When MgCdSe₂ (space group No. 31) is calculated with r²SCAN+rVV10, the net magnetic moment μ is 0.00 μB per atom.
When ScSe5 (space group Cmcm) is calculated with r2SCAN, the cell volume per atom is 27.0 A^3/atom.
When HgCd₂Te₃ (space group No. 9) is calculated with r2SCAN, the cell volume per atom is 35.3 A^3/atom.
We ran r²SCAN+U on double perovskite barium manganese tungstate and found that its cell volume per atom is 13.9 A^3/atom.
When NaGaSn₂N₄ (space group No. 121) is calculated with G0W0 from HSE06, the minimum direct G0W0 band gap (HSE06 starting point) is 2.01 eV and the minimum direct gap minus fundamental gap (G0W0 on HSE06) is 0.00 eV.
We ran r²SCAN+U on α-trimanganese tetraoxide and found that its noncollinear (NCL) energy gain ΔE vs. the lowest collinear (CL) state is 0.0 meV per magnetic atom, its frozen-geometry noncollinear (NCL) energy gain is 0.0 meV per magnetic atom, its E(lowest coplanar or collinear) − E(noncoplanar) is 0.0 meV per magnetic atom, its energy gain ΔE of the lowest spin order identified, collinear or noncollinear, vs. the candidate's own order is 0.0 meV per magnetic atom, its m_net per magnetic atom (spins free to rotate) is 0.00 μB and its magnetization allowing for noncollinear spins is 0.00 T.
We ran r2SCAN on CuCd2AlSe4 (space group I-42m) and found that its mass per unit volume is 5.24 g/cm³, its decomposition energy ΔEd (compound minus competing phases) is 15 meV atom⁻¹ and its cohesive energy is 3.21 eV/atom.
When Fe₁₁O₁₂ (space group No. 2) is calculated with r²SCAN+U, the heat of formation is -1.47 eV/atom.
When palmierite-type strontium orthovanadate is calculated with r²SCAN+rVV10, the compression modulus is 96 GPa.
When lithium borohydride monoammoniate (Li(NH₃)BH₄) (space group No. 62) is calculated with r²SCAN+rVV10, the net magnetic moment μ is 0.00 μB per atom.
When the (100) surface of CaCr₄C₄ (space group No. 87) is calculated with r2SCAN, the specific surface energy is 1.82 J/m2.
We ran r2SCAN on BaCdOSe (space group No. 186) and found that its net magnetic moment μ is 0.00 μB per atom.
When monoclinic Cr₃Te₄ is calculated with r2SCAN, the mass per unit volume is 6.31 g/cm³, the decomposition energy ΔEd (compound minus competing phases) is -14 meV atom⁻¹, the cohesive energy is 3.25 eV/atom and the electronic density of states at the Fermi level N(EF) is 0.32 per eV per atom.
We ran r2SCAN on Zr₄Zn₂O (space group No. 55) and found that its mass per unit volume is 6.52 g/cm³, its decomposition energy ΔEd (compound minus competing phases) is 234 meV atom⁻¹, its cohesive energy is 4.89 eV/atom and its electronic density of states at the Fermi level N(EF) is 0.77 per eV per atom.
We ran r2SCAN on ZrAl₄C₄ (space group No. 164) and found that its mass per unit volume is 3.86 g/cm³, its decomposition energy ΔEd (compound minus competing phases) is 18 meV atom⁻¹, its cohesive energy is 6.01 eV/atom and its electronic density of states at the Fermi level N(EF) is 0.14 per eV per atom.
We ran AFQMC on the volume (with the RPA's size correction) on Ca₂AsF (space group No. 59) and found that its AFQMC bulk modulus is 54.7 GPa, its V_AFQMC is 22.48 A^3/atom and its AFQMC volume correction is 0.9 %.